First-principles data

According to HSEsol, RhAsTe(001) surface (P2₁3, #198) (12.3 Å slab) has a theoretical Eg of 0.54 eV. At the PET-OMat-S+D3(BJ) (machine-learned potential) level, Sr₂Y₂Cu₂SeSTe₄ (Amm2, #38) shows a bulk modulus of 52 GPa. At the DFT (LDA) level, Ba₃AsPO₂Se₆ (P3m1, #156) (remark: doubtful: it includes the strain energy of another functional's geometry) shows a formation energy per atom of -1.41 eV per atom. At the DFT-HSE06 level, the (010) surface of HPbOI (Pnma) (4.2 Å film) shows a vertical distance between the film's topmost and bottommost nuclei of 4.154 Å and a min. internuclear distance of 0.960 Å. According to DFT-r2SCAN, Sc₄RuZnGa₂(101̄0) surface (R3̄m, #166) (5.3 Å slab) has a mean nearest-neighbour distance of 2.701 Å, a vertical distance between the film's topmost and bottommost nuclei of 4.744 Å and a min. internuclear distance of 2.412 Å. At the MACE-MPA-0 (machine-learned potential) level, InAsP₂Se₆ (P2₁, #4) (remark: doubtful: it relaxed to a cell whose proportions differ from the given one's by over 8%) shows a formation energy per atom of -0.16 eV per atom. According to SevenNet-l3i5 (machine-learned potential), a neutral H interstitial in Cd4Zn2Se5Te (Cm) (36-atom cell, from the pure elements) has a defect formation enthalpy ΔHf of 0.92 eV. At the DFT-r2SCAN level, PdNi7 (P4/mmm) shows a DOS near EF (about ±0.4 eV) of 1.201 states/eV per atom, a near-EF spin polarization of -74.12 % and a largest on-site spin moment of 0.784 Bohr magnetons.